{"compound": "silicon dangling bond with C_2O back-bonds near the interface of a SiO₂ layer on 3C-SiC(001)", "system": "0.8 Å into the 3C-SiC from interface 1", "method": "HSE06 hybrid DFT", "remark": "one site in one model; this method failed its lab check", "vertical level above valence band of 3C-SiC (charge +1 to 0) [eV]": 2.51, "relaxation energy after the vertical transition (charge +1 to 0) [eV]": 0.77, "vertical level above valence band of 3C-SiC (charge 0 to +1) [eV]": 0.79, "relaxation energy after the vertical transition (charge 0 to +1) [eV]": 0.95, "mass-weighted displacement ΔQ between the charge states (+1/0) [amu^½ Å]": 3.0}